crystal; space group; system; theory; remark; result; experimental value
ZnMgHg2Cd2Te6; #5; -; MACE-MPA-0 (machine-learned potential); -; formation energy per atom -0.45 eV atom⁻¹; -
Si (elemental silicon); #141; neutral vacancy (VSi), under -0.8% of biaxial strain in the (001) plane, 32-atom cell, from the pure elements; GFN1-xTB (tight binding); -; defect formation energy 1.67 eV; Si (Fd-3m): vacancy formation energy = 3.85 eV (neutral vacancy)
2H-stannic sulfide; #164; atomically thin sheet, 1 layer; r2SCAN+D3(BJ); -; ionization potential 7.06 eV; SnS2 (P-3m1): ionisation energy = 6.44 eV (single crystal, 300 K, slight surface contamination, possible band bending, XPS)
GaAlSeS; -; atomically thin sheet; PBEsol; doubtful; conduction band minimum below the vacuum level 3.98 eV; -
HfSe2 (hafnium(IV) selenide); -; phosphorus-on-selenium substitution (PSe) in a sheet, 12.5% P; PBEsol; -; density of states within about 0.4 eV of the Fermi energy 0.268 states/eV per atom; -
AlMg7; #187; neutral magnesium monovacancy (VMg) (site 3 of 3), 48-atom cell; PBEsol; -; "average outward displacement of the defect's nearest neighbors -0.038 angstrom; maximum atomic displacement in the host lattice 0.039 angstrom"; -
ThOSe (thorium oxide selenide); #129; arsenic-on-selenium substitution (AsSe), 1 in 8; MACE-MPA-0 (machine-learned potential); -; substitution energy 2.27 eV; -
B20 nickel monosilicide; -; antimony-on-silicon substitution (SbSi), 1 in 16; r2SCAN; -; density of states within about 0.4 eV of the Fermi energy 0.364 states/eV per atom; -